Computed values

| Crystal | Symmetry | Case | Theory | ⟨dNN⟩ [Å] | Slab thickness between the outermost nuclei [Å] | Shortest nearest-neighbor distance [Å] |
|---|---|---|---|---|---|---|
| BiAlS₂(001) | P2/c | 11.8 Å film | r²SCAN | 2.433 | 10.35 | 2.292 |